With transition-state theory on r2SCAN+rVV10 with PBEsol's prefactor, we obtain for a single Ru adatom at an A step (with a square microfacet), with In in every third site of its edge, of Ru(0001) (remark: this method missed its lab check on barriers; the adatom is metastable, as it's lower once it enters or rearranges the surface; the program warned about an electronic state; the slab's magnetism may be an artefact; the added element's arrangement is assumed; the prefactor is assumed, and may be tenfold off) a rate constant k(25 °C) per path for descent of the step by the exchange mechanism of 140000 s⁻¹, a rate constant k(100 °C) per path for descent of the step by the exchange mechanism of 4.2e+06 s⁻¹, a rate constant k(250 °C) per path for descent of the step by the exchange mechanism of 2.1e+08 s⁻¹ and a rate constant k(400 °C) per path for descent of the step by the exchange mechanism of 1.8e+09 s⁻¹.